TiTeF8 (space group P212121) by r2SCAN+rVV10 => calculated E_gap 4.57 eV